- low-density non-crystalline InGaZnO<sub>4</sub> (mass density 5.53 g/cm³), O atom (bonded to 2 Ga and 1 Zn at 1.84 to 1.89 Å), pristine, quenched model 7: HSE06 on r²SCAN geometries (remark: such values missed their lab check; a learned potential made the glass) ¹⁷O C_Q 5.49 MHz